Calculated properties

Crystal, Case, Theory, Remark, Energy difference ΔE with respect to F at the surface adsorption site [eV]
interstitial F atom beneath the CoSi₂(111) surface with Si termination, "the most weakly bound atom of an adsorbed layer of 10.1 F atoms/nm² (5 per cell), with the others left on the surface, most stable site 2.58 to 5.16 Å deep", r2SCAN+rVV10 on rescaled rev-vdW-DF2 geometries, the same calculation in rev-vdW-DF2 missed its lab check on pure metals; the thin clean slab is slightly more stable with its upper planes slid, 3.64
interstitial F in the Cu(111) subsurface, "the most weakly bound atom of an adsorbed layer of 9.9 F atoms/nm² (5 per cell), with the others left on the surface, most stable site 2.15 to 4.3 Å deep", RPBE on rescaled rev-vdW-DF2 geometries, "the same calculation in rev-vdW-DF2 missed its lab check on pure metals; a host atom moved far off its site; metastable, as a structure with a displaced host atom lies lower", 2.07
F absorbed interstitially just beneath the NiSi(111) surface with Ni/Si termination, "axes b < a < c, the most weakly bound atom of an adsorbed layer of 5.2 F atoms/nm² (4 per cell), with the others left on the surface, most stable site 2.15 to 4.3 Å deep", RPBE on rescaled rev-vdW-DF2 geometries, the same calculation in rev-vdW-DF2 missed its lab check on pure metals, 3.68
F absorbed interstitially just beneath the Al₃Sc(111) surface with Al/Sc termination, "the most weakly bound atom of an adsorbed layer of 10.3 F atoms/nm² (9 per cell), with the others left on the surface, most stable site up to 2.15 Å deep", RPBE on rescaled rev-vdW-DF2 geometries, "the same calculation in rev-vdW-DF2 missed its lab check on pure metals; reference state: metastable, as a structure with a displaced host atom lies lower", 1.28
subsurface interstitial F under the Al-terminated θ-CuAl2(001) surface, "the most weakly bound atom of an adsorbed layer of 9.6 F atoms/nm² (7 per cell), with the others left on the surface, most stable site 2.15 to 5 Å deep", r2SCAN+rVV10 on rescaled rev-vdW-DF2 geometries, "the same calculation in rev-vdW-DF2 missed its lab check on pure metals; the layer reconstructs the surface, and other reconstructions may be lower", 1.43
Si-terminated C54-TiSi₂(111) with subsurface interstitial F, "axes a < b < c, the most weakly bound atom of an adsorbed layer of 4.4 F atoms/nm² (3 per cell), with the others left on the surface, most stable site up to 2.15 Å deep", rev-vdW-DF2, "this method missed its lab check on pure metals; the clean surface is partly reconstructed; reference state: metastable, as a structure with another adatom moved lies lower", 2.71